Relaxed structures from a DFT study of these cases:
- a Ga dangling bond (backed by three N) with added Cl near the interface of SiO2 on GaN(1-100)
- a Ga dangling bond (backed by three N) near the interface of SiO2 on GaN(1-100)

They can include metastable forms and reference structures, such as a clean host or a free molecule. Learned potentials proposed many of the starting structures, and made any amorphous part.

A periodic cell (ClGa80H3N80O70Si35, charge +2), relaxed in r2SCAN:
269
Lattice="12.7344 0 0 0 10.3688 0 -0.7418 0.9081 25.2844" pbc="T T T"
N 10.898 4.712 0.418
Ga 10.907 2.737 0.591
N 4.568 4.843 0.626
Ga 1.386 8.043 0.627
N 10.854 9.896 0.647
N 1.466 10.03 0.61
Ga 1.403 2.795 0.682
N 7.713 4.608 0.701
N 1.393 4.746 0.668
Ga 10.93 7.945 0.658
Ga 7.738 8.021 0.688
Ga 4.592 2.883 0.797
Ga 4.549 8.07 0.82
N 4.623 10.019 0.835
Ga 7.733 2.696 0.94
N 7.7 9.991 0.904
Ga 12.52 0.238 1.492
Ga 9.338 5.364 1.536
Ga 12.48 5.424 1.465
N 12.511 2.186 1.574
Ga 6.169 5.424 1.645
Ga 2.964 5.477 1.589
N 9.339 7.311 1.628
N 12.541 7.373 1.601
Ga 9.349 0.21 1.721
Ga 2.986 0.281 1.695
N 2.981 2.231 1.685
N 9.407 2.153 1.723
N 2.917 7.417 1.683
N 6.162 7.368 1.688
Ga 6.15 0.266 1.837
N 6.112 2.204 1.831
N 12.501 4.775 3.347
Ga 12.507 2.813 3.408
N 2.964 4.8 3.434
N 9.346 4.764 3.411
Ga 12.523 8 3.425
N 12.524 9.962 3.381
Ga 2.962 2.845 3.497
Ga 9.371 2.813 3.512
N 6.148 4.792 3.491
Ga 2.934 8.016 3.503
Ga 6.157 7.991 3.518
Ga 9.346 7.963 3.458
N 9.35 9.919 3.529
N 2.96 9.972 3.509
Ga 6.147 2.843 3.6
N 6.146 9.939 3.616
Ga 1.344 5.416 4.324
Ga 10.94 5.408 4.328
Ga 1.345 0.237 4.367
Ga 7.769 0.215 4.446
Ga 10.96 0.211 4.376
N 1.352 2.191 4.383
N 7.774 2.172 4.446
N 10.96 2.166 4.413
Ga 4.542 5.43 4.383
Ga 7.769 5.41 4.367
N 1.347 7.366 4.42
N 4.535 7.374 4.425
N 7.761 7.353 4.42
N 10.95 7.356 4.394
Ga 4.535 0.235 4.452
N 4.533 2.187 4.457
Ga 1.353 2.816 6.208
Ga 10.936 2.81 6.227
N 1.35 4.771 6.188
N 4.551 4.775 6.233
N 7.766 4.763 6.214
N 10.928 4.764 6.187
Ga 1.354 8 6.241
Ga 7.756 7.992 6.243
Ga 10.942 7.992 6.224
N 10.946 9.944 6.234
N 1.356 9.954 6.226
Ga 4.547 2.822 6.26
Ga 7.768 2.811 6.256
Ga 4.537 7.998 6.252
N 4.535 9.947 6.282
N 7.755 9.942 6.282
Ga 2.938 5.41 7.102
Ga 6.172 5.406 7.101
Ga 9.353 5.401 7.128
Ga 12.498 5.407 7.115
Ga 6.145 10.583 7.145
N 2.942 2.172 7.15
N 6.159 2.168 7.157
N 9.356 2.169 7.189
N 12.514 2.167 7.168
N 2.938 7.36 7.198
N 6.142 7.354 7.157
N 9.357 7.352 7.163
N 12.52 7.358 7.211
Ga 2.936 10.587 7.151
Ga 9.358 10.584 7.153
Ga 12.518 10.584 7.159
N 6.193 4.757 8.945
Ga -0.24 2.805 8.976
Ga 2.951 2.809 8.953
Ga 6.174 2.806 8.964
Ga 9.345 2.809 9.012
N -0.257 4.762 8.969
N 2.936 4.77 8.961
N 9.353 4.756 8.98
Ga -0.218 7.993 9.047
Ga 2.932 7.991 9.031
Ga 6.142 7.987 8.977
Ga 9.354 7.993 8.982
N -0.219 9.941 9.024
N 2.938 9.935 9.008
N 6.136 9.934 8.989
N 9.347 9.948 9.002
Ga 1.316 5.43 9.828
Ga 4.59 5.413 9.759
N 1.37 2.136 9.879
N 4.56 2.134 9.854
Ga 7.778 5.381 9.897
Ga 10.905 5.394 9.938
N 7.746 7.331 9.864
Ga 1.364 10.548 9.931
Ga 4.546 10.553 9.874
Ga 7.732 10.594 9.867
Ga 10.925 10.589 9.926
N 7.738 2.178 9.951
N 10.932 2.178 9.972
N 10.93 7.348 9.975
N 4.534 7.361 9.953
N 1.369 7.375 10.083
Ga 1.333 2.821 11.632
Ga 4.618 2.788 11.625
N 4.621 4.719 11.559
Ga 7.735 8 11.644
N 1.278 4.759 11.66
N 7.702 9.948 11.673
Ga 7.739 2.799 11.793
Ga 10.931 2.837 11.797
N 7.809 4.737 11.763
N 10.884 4.782 11.801
Ga 4.537 7.974 11.803
Ga 10.904 7.99 11.792
N 4.507 9.939 11.766
N 10.929 9.941 11.762
N 1.396 9.933 11.854
Ga 1.359 7.965 11.997
Ga 2.965 5.341 12.197
N 2.978 2.309 12.604
Ga 6.178 5.338 12.558
N 6.181 7.277 12.588
Ga 9.294 10.551 12.625
Ga 2.977 10.697 12.593
N 6.099 2.11 12.74
N 9.338 2.118 12.671
N -0.149 2.158 12.683
Ga -0.27 5.401 12.727
N 9.265 7.392 12.669
Ga 6.159 10.506 12.69
Ga -0.255 10.56 12.738
Ga 9.327 5.415 12.831
N 3.03 7.148 12.916
N -0.278 7.339 12.943
H 9.339 2.404 13.653
O 6.067 4.44 14.141
O 3.187 4.78 14.053
Si 2.995 3.092 14.191
Si 6.231 7.864 14.246
O 6.017 9.441 14.16
O 9.025 9.735 14.207
Si 0.055 2.867 14.284
Si 5.848 2.87 14.328
O -0.215 4.438 14.258
Si 9.109 8.138 14.28
O -0.221 9.635 14.311
Si 3.488 6.452 14.533
O 9.484 5.032 14.609
Si 12.09 8.1 14.564
O 1.598 2.676 14.831
O 4.322 2.562 14.884
O 4.972 7.003 14.889
O 7.701 7.518 14.882
O 10.535 7.779 14.944
Cl 2.702 9.889 14.991
O 11.794 1.949 15.141
O 6.733 2.136 15.413
O 4.163 9.85 15.81
O 2.643 6.447 15.87
O 0.094 7.507 15.858
Si 9.409 4.721 16.196
O 7.956 4.107 16.539
O 10.475 3.577 16.617
Si 11.465 2.331 16.683
Si 7.385 2.637 16.813
O 8.439 1.456 17.008
O 0.129 2.766 17.344
O 9.644 5.914 17.261
O 10.903 1.054 17.489
Si 2.736 6.624 17.507
Si 0.042 7.775 17.474
Si 3.95 9.532 17.466
O 3.614 7.973 17.681
O 0.376 9.35 17.673
O 2.741 10.534 17.799
O 1.233 6.824 18.036
O 6.435 2.745 18.082
Si 9.44 1.083 18.193
O 3.415 5.344 18.213
O 11.414 7.456 18.245
O 5.303 9.85 18.251
Si 1.398 10.144 18.637
Si 10.085 6.615 18.653
O 9.025 10.053 18.801
Si 0.46 2.641 18.925
O 8.862 7.551 19.144
O 4.205 2.955 19.177
O 1.67 3.631 19.17
O 0.809 1.107 19.282
O 9.423 2.272 19.293
Si 3.156 4.162 19.327
Si 5.753 2.642 19.533
O 1.885 9.102 19.732
O 11.923 3.077 19.793
O 10.443 5.678 19.944
Si 8.561 8.952 19.878
Si 5.644 9.982 19.865
O 5.953 1.166 20.142
O 6.97 9.11 20.191
Si 10.576 2.458 20.431
O 6.376 3.636 20.638
O 4.326 9.58 20.724
O 3.301 4.672 20.836
O 3.272 7.231 20.804
O 10.905 0.971 20.947
Si 2.915 8.786 20.92
O 8.184 5.47 21.178
O 9.472 9.128 21.21
Si 9.77 5.151 21.337
O 5.529 6.026 21.264
O 10.02 3.551 21.472
Si 6.705 4.935 21.533
Si 3.925 5.967 21.529
O 12.073 9.012 21.763
Si 10.745 9.961 21.788
O 2.051 9.071 22.227
O 10.383 5.798 22.718
Si 0.561 9.269 22.831
O 6.686 4.709 23.144
O 3.476 5.881 23.087
O 0.325 10.863 23.128
O 10.548 10.458 23.303
O 2.637 0.886 23.847
O 8.219 11.049 23.826
O 5.433 11.076 23.89
O 8.276 6.602 23.952
Si 9.883 6.485 24.109
O 5.633 6.838 24.159
O 0.497 8.406 24.188
Si 9.75 1.05 24.286
Si 1.105 1.287 24.268
Si 6.898 5.861 24.257
O 10.095 2.615 24.362
O 0.792 2.849 24.368
Si 4.039 6.655 24.378
O 10.428 7.952 24.373
Si 6.866 1.18 24.541
Si 4.036 1.306 24.502
O 4.077 2.902 24.541
O 3.475 8.133 24.534
H 7.058 8.735 24.466
O 6.957 2.756 24.653
H 0.682 5.995 24.986

A periodic cell (ClGa80H3N80O70Si35, charge +2), relaxed in r2SCAN:
269
Lattice="12.7344 0 0 0 10.3688 0 -0.7418 0.9081 25.2844" pbc="T T T"
N 10.894 4.714 0.42
Ga 10.905 2.741 0.594
N 4.573 4.843 0.635
Ga 10.933 7.946 0.648
Ga 1.391 8.052 0.615
N 10.853 9.899 0.645
N 1.463 10.041 0.606
Ga 1.404 2.804 0.687
N 7.714 4.623 0.71
N 1.395 4.756 0.673
Ga 7.738 8.023 0.695
Ga 4.593 2.886 0.803
Ga 4.548 8.064 0.798
N 4.621 10.018 0.831
Ga 7.731 2.707 0.944
N 7.698 9.989 0.909
Ga 12.52 0.247 1.493
Ga 9.34 5.373 1.547
Ga 12.481 5.433 1.468
N 12.511 2.196 1.577
Ga 2.967 5.487 1.594
N 9.344 7.32 1.63
N 12.546 7.384 1.595
Ga 9.348 0.219 1.721
Ga 2.986 0.288 1.693
N 2.981 2.239 1.689
N 9.405 2.164 1.729
Ga 6.168 5.433 1.655
N 2.92 7.428 1.679
N 6.157 7.376 1.688
Ga 6.148 0.272 1.837
N 6.112 2.211 1.837
Ga 12.51 2.832 3.411
N 2.971 4.818 3.442
N 9.348 4.782 3.426
N 12.505 4.794 3.355
Ga 12.53 8.016 3.423
N 12.528 9.98 3.381
Ga 9.372 2.83 3.517
Ga 2.967 2.863 3.501
N 6.151 4.809 3.502
Ga 2.941 8.033 3.501
Ga 6.157 8.007 3.519
Ga 9.352 7.979 3.461
N 9.353 9.936 3.531
N 2.966 9.989 3.509
Ga 6.149 2.86 3.605
N 6.148 9.956 3.619
Ga 1.351 5.438 4.333
Ga 10.946 5.428 4.341
Ga 7.772 0.236 4.447
Ga 10.964 0.232 4.376
Ga 1.352 0.259 4.367
N 1.356 2.214 4.387
N 10.962 2.188 4.417
Ga 7.769 5.43 4.385
Ga 4.546 5.452 4.397
N 1.355 7.389 4.422
N 4.539 7.396 4.434
N 7.763 7.374 4.425
N 10.957 7.377 4.397
Ga 4.54 0.256 4.455
N 4.536 2.21 4.466
N 7.775 2.194 4.454
Ga 1.361 2.848 6.211
Ga 10.939 2.84 6.229
N 1.363 4.803 6.2
N 4.557 4.807 6.25
N 7.761 4.794 6.239
N 10.936 4.795 6.208
Ga 1.369 8.029 6.245
Ga 7.761 8.019 6.249
Ga 10.954 8.018 6.227
N 1.369 9.985 6.227
N 10.954 9.972 6.234
Ga 7.767 2.842 6.264
Ga 4.552 2.854 6.269
Ga 4.547 8.028 6.262
N 4.545 9.979 6.288
N 7.762 9.97 6.284
Ga 2.949 5.447 7.128
Ga 6.167 5.439 7.141
Ga 9.355 5.432 7.146
Ga 12.516 5.439 7.137
Ga 6.156 10.619 7.149
N 2.949 2.208 7.159
N 6.161 2.206 7.175
N 9.355 2.202 7.19
N 12.519 2.202 7.163
N -0.199 7.391 7.214
N 2.952 7.399 7.216
N 6.149 7.388 7.175
N 9.365 7.383 7.165
Ga -0.207 10.618 7.152
Ga 2.947 10.624 7.155
Ga 9.366 10.616 7.151
Ga 9.341 2.848 9.01
Ga -0.236 2.854 8.967
Ga 2.957 2.86 8.96
Ga 6.172 2.857 8.983
N -0.222 4.809 8.998
N 2.951 4.815 8.984
N 6.171 4.807 9.001
N 9.35 4.796 9.006
Ga -0.191 8.027 9.048
Ga 6.155 8.025 8.995
Ga 9.37 8.027 8.981
N -0.203 9.977 9.014
N 2.959 9.99 9.018
N 6.155 9.976 8.993
N 9.359 9.982 8.999
Ga 2.956 8.04 9.05
N 1.365 2.194 9.87
N 4.563 2.201 9.885
N 10.929 2.214 9.946
Ga 7.77 5.419 9.933
Ga 10.924 5.43 9.943
Ga 1.361 5.478 9.894
Ga 4.562 5.461 9.853
N 7.765 7.37 9.876
Ga 1.369 10.607 9.915
Ga 4.575 10.615 9.871
Ga 7.751 10.637 9.868
Ga 10.942 10.626 9.913
N 7.737 2.223 9.966
N 4.553 7.412 9.99
N 10.951 7.383 9.961
N 1.4 7.426 10.097
Ga 1.318 2.912 11.614
Ga 4.573 2.894 11.651
N 4.561 4.833 11.68
N 1.35 4.861 11.726
Ga 7.786 8.039 11.652
N 7.737 9.989 11.675
N 10.959 9.969 11.743
Ga 7.73 2.851 11.806
Ga 10.917 2.871 11.763
N 7.783 4.787 11.82
N 10.901 4.815 11.804
Ga 4.599 8.023 11.831
Ga 10.95 8.019 11.773
N 1.404 9.962 11.833
N 4.563 9.976 11.756
Ga 1.385 8.018 12.001
N 2.932 2.268 12.528
Ga 2.994 10.728 12.47
N -0.185 2.175 12.62
Ga 2.975 5.45 12.604
N 6.249 7.34 12.638
Ga 9.334 10.595 12.608
N 9.332 2.159 12.658
Ga 6.153 5.389 12.65
N 9.324 7.434 12.669
Ga -0.233 10.58 12.732
Ga 6.193 10.559 12.675
N 6.079 2.154 12.756
Ga -0.239 5.401 12.754
Ga 9.351 5.454 12.827
N -0.241 7.352 12.917
N 3.106 7.408 13.104
H 9.373 2.443 13.639
Si 2.788 2.96 14.13
Si -0.035 2.798 14.249
O 5.909 4.434 14.208
O 2.916 4.523 14.152
O 6.155 9.545 14.196
O 9.149 9.787 14.204
Si 5.778 2.862 14.335
O -0.193 4.382 14.265
Si 6.403 7.971 14.276
Si 9.227 8.192 14.276
O -0.165 9.637 14.298
Si 12.166 8.1 14.532
O 9.533 5.045 14.594
O 1.459 2.349 14.777
O 4.175 2.389 14.822
Si 3.611 7.453 14.833
O 7.845 7.584 14.914
O 5.192 7.169 15.008
O 10.622 7.791 14.958
O 11.602 1.94 15.052
Cl 3.834 10.813 15.105
O 6.504 2.122 15.525
O 3.583 8.988 15.69
O 2.816 6.497 15.83
O 0.183 7.393 15.763
Si 9.379 4.696 16.163
O 7.913 4.064 16.373
Si 11.358 2.268 16.625
O 10.424 3.559 16.649
Si 7.268 2.686 16.849
O 8.234 1.445 17.105
O 0.06 2.615 17.264
O 9.527 5.855 17.27
O 10.746 1.001 17.406
Si 0.063 7.574 17.388
Si 3.869 9.159 17.435
Si 2.752 6.378 17.472
O 0.356 9.152 17.612
O 2.745 10.263 17.732
O 1.227 6.58 17.938
O 3.651 7.657 17.927
O 5.28 9.632 18.036
O 6.381 3.012 18.135
O 3.385 5.047 18.102
Si 9.329 1.054 18.198
O 11.439 7.249 18.157
Si 10.076 6.517 18.64
Si 1.371 9.948 18.568
Si 0.418 2.466 18.839
O 8.976 10.011 18.811
O 1.656 3.405 19.12
O 0.772 0.926 19.162
O 8.912 7.504 19.156
O 9.378 2.236 19.305
Si 3.105 4 19.337
O 4.185 2.812 19.362
Si 5.769 2.576 19.563
O 11.91 2.943 19.723
O 1.823 8.921 19.696
Si 5.635 9.858 19.658
O 6.07 1.024 19.841
O 10.425 5.589 19.938
Si 8.537 8.888 19.872
O 6.918 8.964 20.09
Si 10.563 2.388 20.413
O 4.276 9.594 20.515
O 6.391 3.401 20.803
O 3.128 4.693 20.779
O 10.871 0.898 20.921
O 3.354 7.24 20.921
Si 2.908 8.766 20.877
O 8.163 5.332 21.165
O 5.485 5.81 21.224
O 9.415 9.089 21.228
Si 9.761 5.073 21.339
O 10.07 3.484 21.481
Si 3.892 5.878 21.537
Si 6.698 4.788 21.575
O 12.056 8.994 21.774
Si 10.707 9.914 21.795
O 2.052 9.157 22.166
O 10.35 5.759 22.715
Si 0.565 9.297 22.808
O 3.483 5.784 23.108
O 0.309 10.886 23.12
O 6.702 4.687 23.193
O 10.53 10.447 23.301
O 2.629 0.897 23.847
O 8.212 11.049 23.826
O 8.272 6.62 23.949
O 5.428 11.078 23.889
Si 9.879 6.475 24.105
O 5.625 6.83 24.133
O 0.535 8.432 24.166
Si 9.744 1.05 24.285
Si 1.096 1.3 24.265
Si 6.9 5.872 24.266
O 10.089 2.615 24.364
O 0.789 2.863 24.369
Si 4.034 6.624 24.37
O 10.444 7.937 24.365
Si 6.861 1.176 24.548
Si 4.031 1.31 24.503
O 4.077 2.906 24.545
O 3.462 8.102 24.518
H 7.044 8.732 24.473
O 6.954 2.748 24.669
H 0.685 6.002 24.991

A periodic cell (ClGa80H3N80O70Si35, charge +1, net moment 1 μB), relaxed in r2SCAN:
269
Lattice="12.7344 0 0 0 10.3688 0 -0.7418 0.9081 25.2844" pbc="T T T"
N 10.895 4.71 0.412
Ga 10.905 2.737 0.59
N 4.574 4.844 0.63
Ga 10.933 7.942 0.648
Ga 1.392 8.049 0.613
N 10.851 9.896 0.648
N 1.464 10.038 0.601
Ga 1.404 2.8 0.683
N 7.715 4.616 0.697
N 1.396 4.753 0.668
Ga 7.738 8.021 0.69
Ga 4.593 2.887 0.8
Ga 4.55 8.065 0.802
N 4.622 10.019 0.827
Ga 7.732 2.703 0.942
N 7.698 9.99 0.902
Ga 12.52 0.244 1.493
Ga 9.339 5.368 1.54
Ga 12.481 5.429 1.465
N 12.511 2.193 1.573
Ga 6.171 5.43 1.65
Ga 2.967 5.485 1.592
N 9.342 7.316 1.624
N 12.547 7.381 1.59
Ga 9.346 0.216 1.721
Ga 2.986 0.287 1.691
N 2.981 2.237 1.683
N 9.405 2.16 1.725
N 2.921 7.426 1.675
N 6.16 7.373 1.684
Ga 6.148 0.271 1.835
N 6.112 2.21 1.833
N 12.501 4.79 3.348
Ga 12.507 2.828 3.41
N 2.967 4.814 3.435
N 9.344 4.778 3.417
Ga 12.527 8.012 3.421
N 12.524 9.976 3.375
Ga 9.368 2.826 3.517
Ga 2.963 2.859 3.499
N 6.148 4.805 3.494
Ga 2.938 8.029 3.5
Ga 6.154 8.003 3.518
Ga 9.347 7.974 3.46
N 9.346 9.932 3.526
N 2.962 9.986 3.502
Ga 6.145 2.856 3.604
N 6.143 9.952 3.611
Ga 1.347 5.433 4.333
Ga 10.941 5.423 4.338
Ga 7.764 0.231 4.449
Ga 10.958 0.228 4.374
Ga 1.348 0.255 4.366
N 1.353 2.21 4.38
N 7.771 2.19 4.448
N 10.958 2.184 4.411
Ga 4.543 5.447 4.395
Ga 7.765 5.426 4.383
N 1.351 7.384 4.415
N 4.536 7.391 4.427
N 7.759 7.369 4.419
N 10.953 7.372 4.388
Ga 4.535 0.252 4.455
N 4.532 2.206 4.46
Ga 1.355 2.841 6.212
Ga 10.933 2.835 6.23
N 1.356 4.796 6.192
N 4.551 4.8 6.24
N 7.754 4.788 6.23
N 10.93 4.79 6.198
Ga 1.363 8.023 6.244
Ga 7.75 8.013 6.25
Ga 10.947 8.012 6.225
N 1.36 9.979 6.216
N 10.941 9.966 6.223
Ga 4.545 2.847 6.27
Ga 7.758 2.835 6.266
Ga 4.539 8.022 6.262
N 4.536 9.972 6.279
N 7.747 9.964 6.278
Ga 2.942 5.438 7.13
Ga 6.158 5.431 7.142
Ga 9.349 5.425 7.143
Ga 12.509 5.432 7.137
Ga 9.351 10.61 7.147
Ga 12.516 10.612 7.144
N 2.941 2.2 7.152
N 6.153 2.198 7.169
N 9.349 2.196 7.182
N 12.512 2.197 7.158
N -0.207 7.383 7.203
N 2.943 7.39 7.206
N 6.14 7.381 7.169
N 9.358 7.376 7.153
Ga 2.938 10.616 7.157
Ga 6.141 10.611 7.159
Ga -0.239 2.845 8.974
Ga 2.948 2.845 8.964
Ga 6.157 2.844 8.989
Ga 9.331 2.84 9.013
N -0.231 4.8 8.989
N 2.943 4.802 8.973
N 6.162 4.796 8.99
N 9.342 4.788 8.992
Ga -0.198 8.02 9.046
Ga 6.137 8.017 8.999
Ga 9.358 8.02 8.975
N -0.225 9.97 8.988
N 2.941 9.977 9.003
N 6.129 9.967 8.995
N 9.334 9.975 8.985
Ga 2.945 8.029 9.052
N 1.357 2.186 9.87
N 4.551 2.187 9.876
N 10.922 2.208 9.941
Ga 4.553 5.444 9.861
Ga 7.761 5.408 9.928
Ga 10.915 5.42 9.939
Ga 1.356 5.462 9.897
N 7.755 7.361 9.859
N 10.94 7.373 9.947
Ga 1.349 10.594 9.908
Ga 4.542 10.6 9.897
Ga 7.727 10.628 9.873
Ga 10.921 10.62 9.892
N 7.73 2.213 9.955
N 4.538 7.398 9.984
N 1.388 7.409 10.086
Ga 1.347 2.89 11.636
Ga 7.77 8.032 11.638
Ga 4.556 2.856 11.664
N 1.347 4.845 11.719
N 4.557 4.805 11.67
N 7.703 9.978 11.677
N 10.916 9.962 11.706
Ga 7.707 2.835 11.811
Ga 10.918 2.862 11.77
N 7.781 4.775 11.794
N 10.893 4.807 11.796
Ga 4.574 8.011 11.84
Ga 10.935 8.014 11.761
N 1.346 9.945 11.765
N 4.508 9.961 11.763
Ga 1.385 8.011 12.004
N 2.933 2.24 12.546
N -0.181 2.171 12.624
Ga 2.978 5.424 12.616
Ga 6.147 5.37 12.647
N 6.244 7.328 12.605
Ga 9.306 10.585 12.602
Ga 2.93 10.675 12.566
N 6.077 2.138 12.73
N 9.326 2.149 12.651
Ga -0.238 5.393 12.738
N 9.31 7.419 12.652
Ga 6.141 10.549 12.683
Ga -0.269 10.575 12.68
Ga 9.332 5.436 12.817
N -0.256 7.345 12.91
N 3.108 7.369 13.11
H 9.353 2.432 13.633
O 2.929 4.505 14.148
Si 2.893 2.924 14.183
O 5.992 4.407 14.184
O 6.068 9.515 14.192
O 9.149 9.763 14.194
Si -0.004 2.813 14.251
Si 5.757 2.838 14.339
O -0.232 4.391 14.256
Si 6.375 7.946 14.251
Si 9.207 8.168 14.261
O -0.399 9.65 14.256
Si 12.106 8.082 14.516
O 9.457 5.008 14.589
Cl 2.317 10.159 14.698
O 1.486 2.422 14.801
O 4.258 2.369 14.831
O 5.228 7.018 14.941
Si 3.655 7.406 14.865
O 7.821 7.583 14.896
O 10.58 7.71 14.956
O 11.645 1.945 15.066
O 6.662 2.132 15.437
O 3.883 8.866 15.719
O 0.177 7.444 15.752
O 2.829 6.467 15.862
Si 9.361 4.704 16.17
O 7.904 4.114 16.514
Si 11.373 2.294 16.622
O 10.399 3.55 16.628
Si 7.28 2.676 16.828
O 8.268 1.456 17.126
O 9.606 5.885 17.242
O 0.056 2.699 17.27
O 10.788 1.026 17.429
Si 0.098 7.621 17.381
Si 3.98 9.138 17.382
Si 2.786 6.404 17.501
O 0.418 9.197 17.586
O 2.84 10.248 17.645
O 1.251 6.624 17.942
O 3.691 7.668 17.978
O 6.305 2.912 18.074
O 5.351 9.619 18.079
Si 9.364 1.068 18.209
O 3.415 5.076 18.152
O 11.476 7.313 18.172
Si 1.473 9.991 18.502
Si 10.12 6.545 18.622
Si 0.447 2.509 18.827
O 9.023 10.023 18.829
O 0.887 0.983 19.084
O 1.636 3.496 19.147
O 8.939 7.512 19.143
O 9.402 2.241 19.327
O 4.149 2.774 19.36
Si 3.118 4.007 19.353
Si 5.74 2.555 19.536
O 1.875 8.995 19.677
Si 5.67 9.85 19.69
O 11.943 2.92 19.751
O 6.064 1.026 19.906
O 10.453 5.605 19.923
Si 8.574 8.892 19.875
O 6.966 8.975 20.128
Si 10.588 2.388 20.429
O 4.329 9.551 20.566
O 6.371 3.455 20.727
O 3.192 4.652 20.818
O 3.303 7.212 20.89
Si 2.929 8.761 20.863
O 10.887 0.901 20.952
O 8.179 5.34 21.145
O 5.503 5.868 21.229
O 9.451 9.073 21.236
Si 9.779 5.087 21.319
O 10.096 3.502 21.482
Si 6.702 4.813 21.538
Si 3.904 5.889 21.532
O 12.076 8.983 21.778
Si 10.73 9.906 21.806
O 2.071 9.138 22.16
O 10.359 5.774 22.701
Si 0.59 9.286 22.804
O 3.489 5.803 23.105
O 0.324 10.875 23.114
O 6.708 4.684 23.159
O 10.543 10.43 23.317
O 2.634 0.897 23.844
O 8.218 11.049 23.822
O 8.275 6.61 23.939
O 5.432 11.08 23.885
Si 9.882 6.473 24.096
O 5.633 6.825 24.131
Si 6.904 5.858 24.249
O 0.552 8.425 24.165
Si 9.75 1.042 24.286
Si 1.1 1.295 24.261
O 10.097 2.607 24.362
O 0.789 2.858 24.364
Si 4.042 6.631 24.368
O 10.444 7.934 24.365
Si 6.866 1.177 24.542
Si 4.035 1.31 24.5
O 4.08 2.906 24.542
O 3.478 8.112 24.517
H 7.047 8.733 24.467
O 6.959 2.751 24.661
H 0.686 6.001 24.986
